Computed values

1. orthorhombic Nb3AuC [Cmcm]: r²SCAN Vzz at the Au nucleus 28.0 ×10²¹ V/m², electric field gradient asymmetry η at the gold nucleus 0.73, size of the Au NMR quadrupolar coupling CQ 370 MHz, frequency of the uppermost Au NQR line 201 MHz, electric field gradient asymmetry η at the carbon nucleus 0.40